1. Cu2MgSiSe4 (space group Pmn21), uniaxial [100] strain of -4.5%: PBEsol hole mass (harmonic mean over directions) 0.370 m_e, energy relative to the unstrained cell 9.364 meV/atom, uniaxial stress, positive in tension -2.977 GPa
2. LaAlO3 (lanthanum aluminate) (space group Imma), biaxial ε∥ = +3.6%, (001) plane: PBEsol (remark: doubtful) hole mass (harmonic mean over directions) 1.648 m_e
3. PtCoBaAs2 (space group I-4m2): LDA (remark: not the ground state) net moment 0.23 μB per atom
4. ferroelectric orthorhombic zirconia, uniaxial [010] strain of -3%: PBE energy relative to the unstrained cell 9.487 meV/atom, uniaxial stress, positive in tension -8.303 GPa
5. Ti3HfSe8 (space group I-42m): MACE-MPA-0 (machine-learned potential) (remark: without LO-TO splitting) top optical phonon 258 cm⁻¹
6. Ni2AsSb (space group P-6m2), uniaxial [11-20] strain of -1.5%: PBEsol volume 15.3 Å³ per atom
7. A-lanthanum oxide, biaxial ε∥ = -0.8%, (0001) plane: PBE lowest optical phonon at the zone centre (negative if imaginary) 98.66 cm⁻¹
8. NaSb (space group F-43m): MS2 (remark: doubtful: it includes the strain energy of another functional's geometry) energy relative to the P21/c structure 1086 meV/atom